Simulation summary

InBN2 in P3m1, No. 156 / DFT-PBE (remark: doubtful) / total (electronic + ionic) dielectric constant 42.8